First-principles data

PET-OMat-S (machine-learned potential) gives ScNiCoIn (F-43m) a compression modulus of 115 GPa. GFN1-xTB (tight binding) gives Nb6Mo (C2/m) a compression modulus of 109 GPa.